Computed values

InGaZnO4 (amorphous, low density, 4.75 g/cm³), O atom (bonded to 2 In and 1 Ga; 3.84 Å from the defect) at interstitial H (charge -1; as H on metal; nearest metals Zn at 1.7 Å, In at 2.1 Å, Zn at 2.9 Å, In at 2.9 Å and Ga at 3.3 Å) by LAK on r²SCAN geometries (remark: such values missed their lab check; a learned potential made the glass; usually not the lowest form at this charge) -> quadrupole coupling C_Q of ¹⁷O 5.05 MHz